First-principles data

Substitutional copper on the rhodium site in cubic Laves phase SmRh2 (25% Cu) was studied in DFT-r2SCAN, where its density of states within about 0.4 eV of the Fermi level equals 1.713 states/eV per atom, its spin polarisation near the Fermi level equals 77.08 %, its net spin moment of the cell equals 10.58 μB and its largest spin moment on one atom equals 5.322 μB.
Within DFT-PBEsol, a neutral Mo vacancy (next to 5 S and 1 Te) in a sheet of Mo3S5Te (27-atom cell, from the pure elements) is found to have a formation energy of 6.5 eV.